When a Co atom occupying a Ni lattice site (site 4 of 4) in Pt2Ni12Si7 in P-6 (Co doping level: 8.33%) is calculated with SOGGA, the density of states within about 0.4 eV of the Fermi level is 0.512 states/eV per atom, the spin polarisation near the Fermi level is -4.04 %, the net spin moment of the cell is 0.479 μB and the largest spin moment on one atom is 0.532 μB.

When a neutral O vacancy defect (next to 2 Ti) in Ba3Ti2MoO9 in P-3m1 (30 atoms per supercell) is calculated with HSEsol+SOC (remark: doubtful: the run may have ended in a false, metastable or unconverged electronic or spin state), the density of states within about 0.4 eV of the Fermi level is 0.217 states/eV per atom.